First-principles data

Within r2SCAN+rVV10, rhombohedral ordered K₀.₅Na₀.₅BaI₃ (space group R3) is found to have a nearest-neighbour bond length d(Na–I) of 3.19 Å, a nearest-neighbour bond length d(K–I) of 3.38 Å and a nearest-neighbour bond length d(Ba–I) of 3.40 Å.

cubic Pb₂Fr₂S₃ (space group I2₁3) was studied in r2SCAN+rVV10, where its nearest-neighbour bond length d(Pb–S) equals 2.64 Å and its nearest-neighbour bond length d(Fr–S) equals 3.53 Å.

Within r2SCAN+rVV10, monoclinic C₂H₁₄N₂Nd₂O₁₆S₄ (space group P2₁/c) is found to have a nearest-neighbour bond length d(H–O) of 0.98 Å, a nearest-neighbour bond length d(N–H) of 1.03 Å, a nearest-neighbour bond length d(H–C) of 1.09 Å, a nearest-neighbour bond length d(S–O) of 1.47 Å and a nearest-neighbour bond length d(Nd–O) of 2.38 Å.

Within DFT-r2SCAN, Y2Pd9Pt (space group P4/mmm) is found to have a closest Pd–Pd contact distance of 2.78 Å, a nearest-neighbour bond length d(Pd–Pt) of 2.78 Å and a nearest-neighbour bond length d(Y–Pd) of 2.85 Å.

Within DFT-r2SCAN, tetragonal AuMnSrP (space group P4/nmm) is found to have a nearest-neighbour bond length d(Mn–P) of 2.43 Å, a closest Au–Au contact distance of 2.80 Å and a nearest-neighbour bond length d(Sr–P) of 3.21 Å.

Within DFT-r2SCAN, rhombohedral AlAg₂Mg₄ (space group R-3m) is found to have a nearest-neighbour bond length d(Mg–Ag) of 2.74 Å and a nearest-neighbour bond length d(Mg–Al) of 2.91 Å.

monoclinic IrK₂Rb₂O₄ (space group C2/m) was studied in DFT-r2SCAN, where its nearest-neighbour bond length d(Ir–O) equals 1.92 Å, its nearest-neighbour bond length d(K–O) equals 2.64 Å and its nearest-neighbour bond length d(Rb–O) equals 2.85 Å.

Within DFT-r2SCAN, Pd8Ga2Al (space group Immm) is found to have a nearest-neighbour bond length d(Pd–Ga) of 2.58 Å and a nearest-neighbour bond length d(Pd–Al) of 2.61 Å.

Within DFT-r2SCAN, orthorhombic Zr₂CrLaN₄ (space group Cmcm) is found to have a nearest-neighbour bond length d(Cr–N) of 1.89 Å, a nearest-neighbour bond length d(Zr–N) of 2.13 Å and a nearest-neighbour bond length d(La–N) of 2.54 Å.

Within DFT-r2SCAN, KRh2In9 (space group P6/mmm) is found to have a nearest-neighbour bond length d(Rh–In) of 2.58 Å and a nearest-neighbour bond length d(K–In) of 3.85 Å.

Within DFT-r2SCAN, tetragonal AuAg₅F₂ (space group I4/mmm) is found to have a nearest-neighbour bond length d(Ag–F) of 2.59 Å, a closest Ag–Ag contact distance of 2.89 Å and a nearest-neighbour bond length d(Ag–Au) of 2.89 Å.

Within DFT-r2SCAN, cubic In₁₂CuLa₄ (space group Im-3m) is found to have a nearest-neighbour bond length d(Cu–In) of 2.72 Å, a closest In–In contact distance of 3.18 Å and a nearest-neighbour bond length d(La–In) of 3.39 Å.

Within DFT-r2SCAN, tetragonal Rh₃MgSr₂As₄ (space group P-4m2) is found to have a nearest-neighbour bond length d(Rh–As) of 2.46 Å, a nearest-neighbour bond length d(Mg–As) of 2.64 Å and a nearest-neighbour bond length d(Sr–As) of 3.28 Å.

orthorhombic IrRuLa₂Ge₄ (space group Amm2) was studied in DFT-r2SCAN, where its nearest-neighbour bond length d(Ru–Ge) equals 2.39 Å, its nearest-neighbour bond length d(Ir–Ge) equals 2.41 Å and its nearest-neighbour bond length d(La–Ge) equals 3.26 Å.

Y6SbP2S3 (space group C2/m) was studied in DFT-r2SCAN, where its nearest-neighbour bond length d(Y–S) equals 2.76 Å, its nearest-neighbour bond length d(Y–P) equals 2.78 Å and its nearest-neighbour bond length d(Y–Sb) equals 2.96 Å.

orthorhombic Ni₆Co₂Cr (space group Fmmm) was studied in DFT-r2SCAN, where its closest Co–Co contact distance equals 2.39 Å, its nearest-neighbour bond length d(Co–Ni) equals 2.44 Å, its closest Ni–Ni contact distance equals 2.46 Å and its nearest-neighbour bond length d(Cr–Ni) equals 2.48 Å.

Within DFT-r2SCAN, monoclinic MnAs₄ (space group C2/m) is found to have a closest As–As contact distance of 2.44 Å and a nearest-neighbour bond length d(Mn–As) of 2.56 Å.

rhombohedral Gd₆BCl₁₂ (space group R-3) was studied in r2SCAN+rVV10, where its nearest-neighbour bond length d(Gd–B) equals 2.63 Å and its nearest-neighbour bond length d(Gd–Cl) equals 2.66 Å.

hexagonal CuAgF₃ (space group P6₃/mmc) was studied in DFT-r2SCAN, where its nearest-neighbour bond length d(Cu–F) equals 1.85 Å and its nearest-neighbour bond length d(Ag–F) equals 2.44 Å.

rhombohedral CuCo₂Fe₃P₆O₂₄ (space group R3) was studied in r2SCAN+U, where its nearest-neighbour bond length d(P–O) equals 1.51 Å, its nearest-neighbour bond length d(Fe–O) equals 1.90 Å, its nearest-neighbour bond length d(Cu–O) equals 1.91 Å and its nearest-neighbour bond length d(Co–O) equals 2.04 Å.

tetragonal ordered SnSe₀.₂S₀.₈ (space group I4/mmm) was studied in r2SCAN+rVV10, where its nearest-neighbour bond length d(Sn–S) equals 2.85 Å and its nearest-neighbour bond length d(Sn–Se) equals 2.91 Å.

Within DFT-r2SCAN, monoclinic Nb₂CrTe₄ (space group C2/m) is found to have a nearest-neighbour bond length d(Nb–Te) of 2.75 Å and a nearest-neighbour bond length d(Cr–Te) of 2.77 Å.

Ag7Ga (space group Fm-3m) was studied in DFT-r2SCAN, where its closest Ag–Ag contact distance equals 2.89 Å and its nearest-neighbour bond length d(Ag–Ga) equals 2.89 Å.

orthorhombic BiAuPd (space group Cmcm) was studied in DFT-r2SCAN, where its closest Au–Au contact distance equals 2.80 Å and its nearest-neighbour bond length d(Pd–Bi) equals 2.80 Å.

rhombohedral ScY₃Tl₄S₈ (space group R-3m) was studied in r2SCAN+rVV10, where its nearest-neighbour bond length d(Sc–S) equals 2.64 Å, its nearest-neighbour bond length d(Y–S) equals 2.73 Å and its nearest-neighbour bond length d(Tl–S) equals 3.18 Å.

monoclinic Nb₂TaSe₆ (space group C2/m) was studied in r2SCAN+rVV10, where its nearest-neighbour bond length d(Nb–Se) equals 2.56 Å and its nearest-neighbour bond length d(Ta–Se) equals 2.58 Å.

tetragonal CoTaLa (space group P4/nmm) was studied in DFT-r2SCAN, where its nearest-neighbour bond length d(Ta–Co) equals 2.47 Å and its nearest-neighbour bond length d(La–Co) equals 2.87 Å.

Within r2SCAN+U, CeCu3Cr4O12 (space group Im-3) is found to have a nearest-neighbour bond length d(Cu–O) of 1.90 Å, a nearest-neighbour bond length d(Cr–O) of 1.95 Å and a nearest-neighbour bond length d(Ce–O) of 2.54 Å.

Within DFT-r2SCAN, Sc2HfCo (space group Pnma) is found to have a nearest-neighbour bond length d(Hf–Co) of 2.42 Å and a nearest-neighbour bond length d(Sc–Co) of 2.57 Å.

Within DFT-r2SCAN, rhombohedral Zr₂CP (space group R-3m) is found to have a nearest-neighbour bond length d(Zr–C) of 2.38 Å and a nearest-neighbour bond length d(Zr–P) of 2.64 Å.

Within r2SCAN+rVV10, Ba8RhP3Cl4 (space group R-3m) is found to have a nearest-neighbour bond length d(Ba–Rh) of 3.09 Å, a nearest-neighbour bond length d(Ba–P) of 3.15 Å and a nearest-neighbour bond length d(Ba–Cl) of 3.34 Å.

Within DFT-r2SCAN, monoclinic Pt₃RhNi₆ (space group P2₁/m) is found to have a closest Ni–Ni contact distance of 2.52 Å, a nearest-neighbour bond length d(Ni–Pt) of 2.53 Å and a nearest-neighbour bond length d(Ni–Rh) of 2.53 Å.